Crystal; Space group; Functional; Result
hexagonal TaTiN₂; #174; DFT (PBE); "density ρ 9.604 g cm⁻³; average distance from each atom to its closest neighbor 2.059 Å; a-axis length 5.163 Å; lattice constant c 5.770 Å; average Ti-site bond length (first coordination sphere) 2.120 Å"
monoclinic Ga₂AlAs₃; #8; GFN1-xTB (tight binding); cell volume per atom 23.2 Å^3/atom